1. TaZn3 in P4/mmm, No. 123, copper substituting for zinc (next to 4 Ta and 8 Zn), 1 of 24 replaced: BEEF-vdW density of states within about 0.4 eV of the Fermi level 0.257 states/eV per atom
2. ordered Cd0.5Hg0.25Zn0.25S in P-4m2, No. 115, tellurium substituting for sulfur (next to 2 Cd and 2 Hg), 1 of 16 replaced: DFT (r2SCAN) computed widest gap near the Fermi level 0.847 eV, computed gap between filled and empty levels 0.847 eV
3. Na2Ti6O13 in C2/m, Pb substituting for Na, 1 in 4: DFT (PBEsol) (remark: doubtful) net spin moment of the cell 0.329 μB, largest spin moment on one atom 0.041 μB
4. Y6In2CO in Fm-3m, neutral C interstitial, 30-atom cell: hybrid DFT (HSE06) density of states within about 0.4 eV of the Fermi level 0.350 states/eV per atom
5. Co5Ag3 in Imm2, No. 44, (100)-oriented surface, slab thickness = 6.6 Å: optPBE-vdW work function 4.56 eV
6. FePt8, slab cut parallel to the (100) plane, film thickness ~8 Å, {110}-oriented with respect to the parent cubic axes, Cu in place of the outermost Pt: hybrid DFT (HSE06) work function 4.55 eV
7. SnGe6Si in R3, neutral Sn vacancy, 32-atom cell: vdW-DF-cx density of states within about 0.4 eV of the Fermi level 0.267 states/eV per atom
8. FeRh4 in I4/mmm, (101) surface, 7.9 Å film: hybrid DFT (HSE06) (remark: not the ground state) net moment 0.93 μB/atom